compound; symmetry; system; functional; remark; result
CaYPd4Al2; P-6m2; (11-20) surface, 4.3 Å film; HSE12s; doubtful; density of states within about 0.2 eV of the Fermi level 0.501 states/eV per atom
(100)-oriented Pd₂Nb₅ surface; I4/mmm, No. 139; thickness t = 8.2 Å; DFT-r2SCAN; -; "mean distance to the nearest neighbour 2.704 Å; distance between the film's outermost nuclei 6.570 Å; shortest distance between two atoms 2.652 Å"
Pt₈Y₃Ca; P3m1, No. 156; -; r²SCAN+rVV10+SOC; -; density of states within about 0.4 eV of the Fermi level 0.588 states/eV per atom
Ni₄PdLa; Cmmm, No. 65; neutral Ni monovacancy (8-fold site), simulation box of 36 atoms; r²SCAN+rVV10; -; "density of states within about 0.4 eV of the Fermi level 0.896 states/eV per atom; spin polarisation near the Fermi level -55.67 %; net spin moment of the cell 9.829 μB; largest spin moment on one atom 0.595 μB"
Pb₂RuSrO₆; P2₁/c, No. 14; -; DFT-HSE06; -; calculated band gap 0.00 eV
V8Ru; I4/mmm; -; MS-PBEl; -; density of states within about 0.2 eV of the Fermi level 1.252 states/eV per atom
(11-20)-oriented Al₂YbSi₂ surface; P-3m1, No. 164; thickness t = 12.4 Å; DFT-PBEsol; doubtful; density of states within about 0.2 eV of the Fermi level 1.176 states/eV per atom
(110)-oriented Zn₂CdRb₂O₄ surface; C2/m, No. 12; thickness t = 9.8 Å; DFT-HSE06; doubtful: the reference from which the result counts may be unsound; surface energy 0.42 J/m2
Ni₅Pd₄Fe₄; -; (100) slab, about 9 Å thick, orientation given in the ordered crystal's axes, with cobalt in place of the outermost iron; HISS; -; net magnetic moment 1.33 μB/atom
(11-20)-oriented CsO₃Cl surface; R3m, No. 160; thickness t = 12.7 Å; DFT (LDA); -; electron affinity 1.36 eV
Cu₃Co₇; P-6m2, No. 187; -; EAM (force field); -; "shear modulus (Hill average) 63.30 GPa; Young's modulus (Hill average) 167.6 GPa; elastic constant C11 247.2 GPa; elastic constant C12 134.8 GPa; elastic constant C13 90.11 GPa; elastic constant C33 299.3 GPa"
(001)-oriented FeSeS surface; P2₁3, No. 198; thickness t = 5.5 Å; TASK; -; electron affinity 3.73 eV
Ir₄RuW₅; P4/mmm, No. 123; -; DFT-HSE06; doubtful: it includes the strain energy of another functional's geometry; formation energy -0.25 eV/atom
IrSr₄O₆; R-3c, No. 167; substitutional Pb impurity at the Ir site, 1/4 substitution; r²SCAN+rVV10; -; "net spin moment of the cell 3 μB; largest spin moment on one atom 0.646 μB"
MnCo4In; F-43m; neutral In vacancy, 24-atom cell, from the pure elements; DFT-PBEsol; -; formation energy 2.81 eV
AsP₃; Cm, No. 8; two-dimensional structure, 1-layer-thick film; MVS; doubtful; ionization energy 6.47 eV
fluorite-type cobalt disilicide; -; -; v2-sregTM; -; density of states within about 0.4 eV of the Fermi level 0.364 states/eV per atom
magnesium tetraboride; Pnma, No. 62; substitutional Lu impurity at the Mg site, 1/8 substitution; DFT-PBEsol; -; substitution energy -0.85 eV
MnZrSr₂O₆; Fm-3m, No. 225; substitutional S impurity at the O site, 1/24 substitution; r²SCAN0; not the ground state; "calculated widest gap near the Fermi level 3.500 eV; calculated gap between filled and empty levels 3.500 eV; net spin moment of the cell 12 μB; largest spin moment on one atom 2.740 μB"
In2Ga3AsSb4; Imm2; -; HSE03; -; calculated smallest direct gap 0.177 eV
Hf₆GeAs₂; P-62m, No. 189; -; DFT-PBEsol; -; volume 18.7 Å³/atom
Al₃Ti₂Hf₂; Cmmm, No. 65; neutral Al antisite on the Hf site, simulation box of 28 atoms; DFT-HSE06; -; density of states within about 0.4 eV of the Fermi level 0.455 states/eV per atom
(100)-oriented Bi₃InTe₄ surface; I4/mmm, No. 139; thickness t = 12.8 Å; DFT-PBEsol; -; work function 4.11 eV
ScFeIrRh; F-43m; (110) surface, 8.7 Å film; DFT-PBEsol; -; net magnetic moment 0.96 μB/atom
Y2Ni6B; Fm-3m; (111) surface, 8.9 Å film; DFT-HSE06; doubtful: it includes the strain energy of another functional's geometry; surface energy 1.36 J/m2
(100)-oriented MoFr₂OCl₅ surface; I4mm, No. 107; thickness t = 14.5 Å; HSEsol; -; ionization energy 6.66 eV
(100)-oriented In₂CuAsTe₂ surface; I-4m2, No. 119; thickness t = 8.7 Å; HSE12; -; calculated band gap 1.11 eV
TlKCl₄; I4₁/a, No. 88; -; DFT-PBEsol; -; calculated smallest direct gap 2.291 eV
(10-10)-oriented MoY₆Sb₂ surface; P-62m, No. 189; thickness t = 14.0 Å; PBEsol+DMFT; -; "largest lasting moment of a d shell in the paramagnet 0.053 μB; largest instantaneous moment of a d shell 1.825 μB; mass enhancement of the quasiparticles 1.014"
InCu₄Sb; F-43m, No. 216; neutral Cu antisite on the In site, simulation box of 24 atoms; DFT-PBEsol; -; calculated gap between filled and empty levels 0.000 eV
HgKC₂N₂I; Cmcm, No. 63; substitutional Ga impurity at the Hg site, 1/6 substitution; DFT-r2SCAN; -; "calculated widest gap near the Fermi level 1.592 eV; calculated gap between filled and empty levels 0.000 eV"
Cr₅W₄; I4/mmm, No. 139; -; MACE-MPA-0 (machine-learned potential); -; "shear modulus (Hill average) 115.7 GPa; Young's modulus (Hill average) 307.1 GPa; elastic constant C11 471.4 GPa; elastic constant C12 194.2 GPa; elastic constant C13 209.0 GPa; elastic constant C33 497.2 GPa"